At the r²SCAN+rVV10 level, rhombohedral SmSI in #166 (at a temperature of 300 K) shows a median group speed of heat-carrying modes in the direction of poorest heat conduction of 0.97 km/s and a median lifetime of the phonons responsible for heat conduction along the hardest heat-flow direction of 69 ps.